DFT results

compound; space group; system; theory; remark; result
Al3LuC3; P63/mmc, No. 194; mobile holes (h⁺); r2SCAN+SOC; The undoped crystal's own electrons and holes change the coefficient by 10 μV/K or more up to 10¹⁹ per cm³ at 600 K and up to 10²⁰ at 900 K, and the second set's often at heavier doping and lower temperature too. Those values, of which some even have their sign reversed, hang on the gap, and on giving electrons and holes the same relaxation time. r2SCAN usually makes a gap too narrow. HSE06 gives these bands a gap of 0.70 eV; Seebeck coefficient at 600 K (doping 1e+18 per cm³) -19 μV/K
Os3MgB4; Cmcm, No. 63; mobile holes (h⁺); HSE06+SOC; -; "Seebeck coefficient at 600 K (doping 1e+18 per cm³) -2 μV/K; Seebeck coefficient at 600 K (doping 1e+19 per cm³) -2 μV/K; Seebeck coefficient at 600 K (doping 1e+20 per cm³) -2 μV/K; Seebeck coefficient at 600 K (doping 1e+21 per cm³) -8 μV/K"